crystal; case; theory; remark; result
amorphous HfO2 with 6.7 OH per nm²; "reaction O-H* + HfCl4 → O-HfCl3* + HCl at a full inhibitor layer of 1,2,4-triazole (bound by triazole + OH* → C2H2N3* + H2O; 4.2 per nm²), 1.19 nm² cell, gas at 10 Pa"; transition-state theory on rev-vdW-DF2//r2SCAN+rVV10; "not checked against measurements; from a constrained structure, not a true saddle; one patch of a glass that a learned potential made; with estimated vibrations"; "log10 of net reaction events per site per second at 150 °C, disregarding competing reactions -18.0; log10 of net reaction events per site per second at 250 °C, disregarding competing reactions -14.2; log10 of net reaction events per site per second at 350 °C, disregarding competing reactions -12.1"
SiO2(101) (α-cristobalite, 4.9 surface Cl/nm²); reaction Cl* + Hf(NEtMe)4 → NEtMe* + HfCl(NEtMe)3 (Hf(NEtMe)4 = tetrakis(ethylmethylamido)hafnium), 1.63 nm² surface unit cell, gas-phase pressure of 10 Pa; transition-state theory on optB88-vdW//r2SCAN+rVV10; "r2SCAN+rVV10 missed its lab check on sticking probabilities; a lower path may exist"; "log10 of net reaction events per site per second at 150 °C, disregarding competing reactions -5.2; log10 of net reaction events per site per second at 250 °C, disregarding competing reactions -5.1; log10 of net reaction events per site per second at 350 °C, disregarding competing reactions -5.0; log10 of net reaction events per site per second at 450 °C, disregarding competing reactions -4.9"
0.50 ML O/W(110) in the (2×1) phase (3-fold hollow sites); "reaction Ru(tmm)(CO)3 → C7H5O3Ru* + H* (by C-H scission, on the surface's metal atoms; Ru(tmm)(CO)3 = tricarbonyl(trimethylenemethane)ruthenium), 1.13 nm² surface unit cell, gas-phase pressure of 10 Pa"; transition-state theory on optB88-vdW//r2SCAN+rVV10; "r2SCAN+rVV10 missed its lab check on sticking probabilities; a bond of the adsorbed molecule is much longer than in the gas; a lower, reacted state exists; a structure isn't fully relaxed; assumes that the H is carried off; the saddle may be that of another motion"; "log10 of net reaction events per site per second at 150 °C, disregarding competing reactions -2.2; log10 of net reaction events per site per second at 250 °C, disregarding competing reactions -2.0; log10 of net reaction events per site per second at 350 °C, disregarding competing reactions -1.8; log10 of net reaction events per site per second at 450 °C, disregarding competing reactions -1.6"
bare Cu(111); "reaction Hf(NMe2)4 → C8H23HfN4* + H* (by C-H scission; Hf(NMe2)4 = tetrakis(dimethylamido)hafnium) at a full inhibitor layer of octylphosphonic acid (bound by OctPO3H2 → PC8H18O3* + ½ H2; 5.4 per nm²), 1.48 nm² cell, gas at 10 Pa"; transition-state theory on optB88-vdW//r2SCAN+rVV10; "not checked against measurements; a structure isn't fully relaxed; a surface atom is drawn up, over an unknown barrier; from a constrained structure, not a true saddle; its electronic state is in doubt; the final products' energy is unknown; the inhibitors move aside, over an unknown barrier; with estimated vibrations"; "log10 of net reaction events per site per second at 150 °C, disregarding competing reactions -56.4; log10 of net reaction events per site per second at 250 °C, disregarding competing reactions -46.7; log10 of net reaction events per site per second at 350 °C, disregarding competing reactions -40.0"
TiN(100) (clean surface); "reaction [CH3O]* + Mo(cht)(CO)3 → [CH3O]Mo(cht)(CO)2* + CO (Mo(cht)(CO)3 = tricarbonyl(cycloheptatriene)molybdenum) at a full inhibitor layer of trimethoxy(propyl)silane (bound by Si(nPr)(OMe)3 → SiC5H13O2* + CH3O*; 1.7 per nm²), 1.78 nm² surface unit cell, gas-phase pressure of 10 Pa"; transition-state theory on optB88-vdW//r2SCAN+rVV10; "not checked against measurements; a spectator ligand has slipped on or left its metal; an unconfirmed saddle; the separated products may be too high; with estimated vibrations"; "log10 of net reaction events per site per second at 150 °C, disregarding competing reactions -13.4; log10 of net reaction events per site per second at 250 °C, disregarding competing reactions -11.5; log10 of net reaction events per site per second at 350 °C, disregarding competing reactions -10.1"
Ru(0001), with a quarter layer of O in hcp hollows (2×2); "reaction Ru(tmm)(CO)3 → C7H5O3Ru* + H* (by C-H scission, on the surface's metal atoms; Ru(tmm)(CO)3 = tricarbonyl(trimethylenemethane)ruthenium) at a full inhibitor layer of (dimethylamino)trimethylsilane (bound by SiMe3(NMe2) → SiC3H9* + C2H6N*; 1.1 per nm²), 1.76 nm² cell, gas at 10 Pa"; transition-state theory on rev-vdW-DF2//r2SCAN+rVV10; "not checked against measurements; assumes that the H is carried off; no path to this product was searched; the inhibitors move aside, over an unknown barrier; with estimated vibrations"; "log10 of net reaction events per site per second at 150 °C, disregarding competing reactions 4.2; log10 of net reaction events per site per second at 250 °C, disregarding competing reactions 4.2; log10 of net reaction events per site per second at 350 °C, disregarding competing reactions 4.1"